Calculated properties

* TiNiZn2 (space group I4/mmm): r2SCAN meta-GGA mean imaginary part of the interband dielectric function from 800 to 2500 nm 34
* TiIBr2 (space group Amm2): r2SCAN+U+rVV10 calculated bandgap 1.52 eV